{"compound": "KCl", "space_group": "Cmcm", "method": "HSE06+D3", "net spin moment [μB per atom]": 0.00}
{"compound": "Tm₃Ru₂Ge₃", "space_group": "Cmcm", "method": "r2SCAN", "remark": "4f moments left out", "net spin moment [μB per atom]": 0.00}
{"compound": "NiPtSi4", "space_group": "P4/mmm", "method": "r2SCAN", "net spin moment [μB per atom]": 0.00}
{"compound": "orthorhombic PrCrO₃", "method": "r2SCAN+U", "remark": "4f moments left out", "net spin moment [μB per atom]": 0.00}
{"compound": "Bi24Cu7FeO48", "space_group": "C2", "method": "r2SCAN+U", "remark": "the magnetic order is undecided", "net spin moment [μB per atom]": 0.04}
{"compound": "LiHTeO₄", "space_group": "Pc", "method": "r2SCAN+D4", "net spin moment [μB per atom]": 0.00}
{"compound": "Al4SbAs3", "space_group": "I-42m", "method": "r2SCAN+rVV10", "net spin moment [μB per atom]": 0.00}
{"compound": "TiRu₄Ga₅", "space_group": "P4/nmm", "method": "r2SCAN", "net spin moment [μB per atom]": 0.00}
{"compound": "V₂W₇N₁₀", "space_group": "P4/mbm", "method": "r2SCAN", "net spin moment [μB per atom]": 0.00}
{"compound": "Zn₂PCl", "space_group": "P3̄m1", "method": "HSE06", "net spin moment [μB per atom]": 0.00}
{"compound": "NaHf₄Nb₆Sn₄C₈", "space_group": "P2/m", "method": "r2SCAN", "net spin moment [μB per atom]": 0.00}
{"compound": "Mg₆FeRh₃B₂₀", "space_group": "Pm", "method": "r2SCAN", "net spin moment [μB per atom]": 0.11}